Calculated properties

hexagonal ThHg2 (11-20) surface (P63/mmc, no. 194), 9.7 Å thick film by DFT (PBEsol) → surface energy γ 1.20 J/m²
tetragonal GeO2 (100) surface, 11.2 Å thick film by PW91 (remark: doubtful: it includes the strain energy of another functional's geometry) → surface energy γ 0.80 J/m²
tetragonal ThAgPO (100) surface (P4/nmm, no. 129), 9.9 Å thick film by r2SCAN meta-GGA → surface energy γ 1.52 J/m²
L12 Fe3Ni (111) surface, 6.0 Å thick film by vdW-DF (remark: doubtful: it includes the strain energy of another functional's geometry) → surface energy γ 1.93 J/m²
CaGe (Cmcm), (001) surface, 15.7 Å film by DFT (PBE) (remark: doubtful: it includes the strain energy of another functional's geometry) → surface energy γ 0.56 J/m²
monoclinic ordered Zr0.6Ti0.4C (010) surface (C2/m, no. 12), 9.2 Å thick film by PET-OMAD-S (machine-learned potential) → surface energy γ 1.78 J/m²
rhombohedral CoCu (11-20) surface (R-3m, no. 166), 3.7 Å thick film by PBE+rVV10L (remark: doubtful: it includes the strain energy of another functional's geometry) → surface energy γ 2.26 J/m²
MnCo (Pm-3m), (110) surface, 9.9 Å film by MEAM (force field) → surface energy γ 1.79 J/m²